First-principles data

Crystal	Symmetry	Method	Threshold energy for direct absorption of 1 per micrometer [eV]	Calculated onset–gap separation (E_onset − E_gap) [eV]	Threshold energy for direct absorption of 10 per micrometer [eV]	Direct absorption coefficient at 589 nm [per μm]	η_max of an ideal 0.5 μm thick solar cell (direct transitions only) [%]
CdCl8Pb2Sn	P2/m, No. 10	r2SCAN+rVV10 shifted to the HSE06 gap	3.92	0.44	4.06	0.00	0.1